Calculated properties

r²SCAN run on La2OSeF2 (R-3m) finished: hole mass (harmonic mean over directions) = 1.225 m_e
PBEsol run on ReRu2Sb (I4/mmm) finished: formation energy = 0.40 eV/atom
r²SCAN run on Sc5InN6 (P4/mmm), (001) plane strained biaxially by -2% finished: mean in-plane stress, positive in tension = -9.841 GPa
SevenNet-l3i5 (machine-learned potential) run on Co2Ni3Pd3 (P2/m), +1% axial strain in the [010] direction finished: energy relative to the unstrained cell = 0.609 meV/atom, uniaxial stress, positive in tension = 1.501 GPa